Calculated properties

C₇H₅NS₅ [P1̄]
functional: r²SCAN+D3(BJ)
distance from S to its farthest first-shell neighbor: 1.703 angstrom